[r2SCAN with spin–orbit coupling] CaS2O7 (P-1), hole-type charge carriers (remark: The holes are so heavy that they may hop rather than move in bands, which the calculation assumes): Seebeck coefficient (1e+18 cm⁻³ doping, 900 K) = 856 uV/K, Seebeck coefficient (1e+19 cm⁻³ doping, 900 K) = 658 uV/K, Seebeck coefficient (1e+20 cm⁻³ doping, 900 K) = 460 uV/K, Seebeck coefficient (1e+21 cm⁻³ doping, 900 K) = 263 uV/K
[r2SCAN with spin–orbit coupling] tetragonal Ru2Si3 (P-4c2), conduction-band electrons (remark: The undoped crystal's own electrons and holes change the coefficient by 10 μV/K or more up to 10¹⁸ per cm³ at 600 K and up to 10¹⁹ at 900 K, and the second set's often at heavier doping and lower temperature too. Those values, of which some even have their sign reversed, hang on the gap, and on giving electrons and holes the same relaxation time. HSE06 gives these bands a gap of 0.87 eV): Seebeck coefficient (1e+18 cm⁻³ doping, 900 K) = 89 uV/K, Seebeck coefficient (1e+19 cm⁻³ doping, 900 K) = -218 uV/K, Seebeck coefficient (1e+20 cm⁻³ doping, 900 K) = -322 uV/K, Seebeck coefficient (1e+21 cm⁻³ doping, 900 K) = -142 uV/K
[HSE06 with spin–orbit coupling] TlHP2O7 (P21/c), hole-type charge carriers (remark: The holes are so heavy that they may hop rather than move in bands, which the calculation assumes): Seebeck coefficient (1e+18 cm⁻³ doping, 900 K) = 807 uV/K, Seebeck coefficient (1e+19 cm⁻³ doping, 900 K) = 609 uV/K, Seebeck coefficient (1e+20 cm⁻³ doping, 900 K) = 410 uV/K, Seebeck coefficient (1e+21 cm⁻³ doping, 900 K) = 209 uV/K
[HSE06 with spin–orbit coupling] LiAlB14 (Imma), hole-type charge carriers: Seebeck coefficient (1e+18 cm⁻³ doping, 900 K) = 717 uV/K, Seebeck coefficient (1e+19 cm⁻³ doping, 900 K) = 519 uV/K, Seebeck coefficient (1e+20 cm⁻³ doping, 900 K) = 326 uV/K, Seebeck coefficient (1e+21 cm⁻³ doping, 900 K) = 147 uV/K
[HSE06 with spin–orbit coupling] RbVO2(IO3)2 (P-1), hole-type charge carriers (remark: The holes are so heavy that they may hop rather than move in bands, which the calculation assumes): Seebeck coefficient (1e+18 cm⁻³ doping, 900 K) = 821 uV/K, Seebeck coefficient (1e+19 cm⁻³ doping, 900 K) = 622 uV/K, Seebeck coefficient (1e+20 cm⁻³ doping, 900 K) = 424 uV/K, Seebeck coefficient (1e+21 cm⁻³ doping, 900 K) = 228 uV/K
[HSE06 with spin–orbit coupling] Mg2AuGaSe4 (I-42m), hole-type charge carriers: Seebeck coefficient (1e+18 cm⁻³ doping, 900 K) = 817 uV/K, Seebeck coefficient (1e+19 cm⁻³ doping, 900 K) = 619 uV/K, Seebeck coefficient (1e+20 cm⁻³ doping, 900 K) = 421 uV/K, Seebeck coefficient (1e+21 cm⁻³ doping, 900 K) = 228 uV/K
[r2SCAN with spin–orbit coupling] layered LiRhO2 (R-3m), hole-type charge carriers: Seebeck coefficient (1e+18 cm⁻³ doping, 900 K) = 896 uV/K, Seebeck coefficient (1e+19 cm⁻³ doping, 900 K) = 700 uV/K, Seebeck coefficient (1e+20 cm⁻³ doping, 900 K) = 502 uV/K, Seebeck coefficient (1e+21 cm⁻³ doping, 900 K) = 304 uV/K
[r2SCAN with spin–orbit coupling] BaPd(IO3)4 (P1), conduction-band electrons: Seebeck coefficient (1e+18 cm⁻³ doping, 900 K) = -759 uV/K, Seebeck coefficient (1e+19 cm⁻³ doping, 900 K) = -561 uV/K, Seebeck coefficient (1e+20 cm⁻³ doping, 900 K) = -361 uV/K, Seebeck coefficient (1e+21 cm⁻³ doping, 900 K) = -153 uV/K
[HSE06 with spin–orbit coupling] Ag2Cr2O7 (P-1), hole-type charge carriers: Seebeck coefficient (1e+18 cm⁻³ doping, 900 K) = 798 uV/K, Seebeck coefficient (1e+19 cm⁻³ doping, 900 K) = 600 uV/K, Seebeck coefficient (1e+20 cm⁻³ doping, 900 K) = 401 uV/K, Seebeck coefficient (1e+21 cm⁻³ doping, 900 K) = 203 uV/K
[HSE06 with spin–orbit coupling] ZnSnAsP (I212121), hole-type charge carriers: Seebeck coefficient (1e+18 cm⁻³ doping, 900 K) = 640 uV/K, Seebeck coefficient (1e+19 cm⁻³ doping, 900 K) = 444 uV/K, Seebeck coefficient (1e+20 cm⁻³ doping, 900 K) = 256 uV/K, Seebeck coefficient (1e+21 cm⁻³ doping, 900 K) = 108 uV/K
[HSE06 with spin–orbit coupling] Ba2LaInO5 (Cmc21), conduction-band electrons: Seebeck coefficient (1e+18 cm⁻³ doping, 900 K) = -524 uV/K, Seebeck coefficient (1e+19 cm⁻³ doping, 900 K) = -328 uV/K, Seebeck coefficient (1e+20 cm⁻³ doping, 900 K) = -148 uV/K
[r2SCAN with spin–orbit coupling] Sn(NH2)2F2 (C2/m), holes: Seebeck coefficient (1e+18 cm⁻³ doping, 900 K) = 776 uV/K, Seebeck coefficient (1e+19 cm⁻³ doping, 900 K) = 577 uV/K, Seebeck coefficient (1e+20 cm⁻³ doping, 900 K) = 378 uV/K, Seebeck coefficient (1e+21 cm⁻³ doping, 900 K) = 176 uV/K